Formula  Space group  Theory  Result
Rb5Ce2Cl12  C2/m  r2SCAN+U  total magnetic moment per atom 0.05 Bohr magnetons per atom
CrMnZn  #44  r²SCAN  Fermi-level density of states 0.29 per eV per atom
Cs$_2$Cu$_3$NiF$_{10}$  #2  r2SCAN+U  μ_0M_s 0.048 T
F6I2Tl3U  C2/m, #12  r2SCAN+U shifted to the HSE06 gap  theoretical absorption onset relative to the band gap 0.63 eV; energy at which direct absorption first reaches 10 per micrometre 3.91 eV; 589 nm absorption coefficient due to k-conserving transitions 0.14 per μm; ideal solar cell efficiency η (thickness L = 0.5 μm, direct absorption) 9.7 %